First-principles data

Calculations on the (100) face of lanthanum iron aluminum oxide (La<sub>2</sub>FeAlO<sub>6</sub>) in I4/m (8.1 Å film) with WC (remark: not the ground state) yield a magnetic moment per atom of 0.50 Bohr magnetons per atom.

With MACE-MPA-0 (machine-learned potential), we obtain for the La-Y compound LaY<sub>4</sub> in R-3m an enthalpy of formation of 0.02 eV/atom.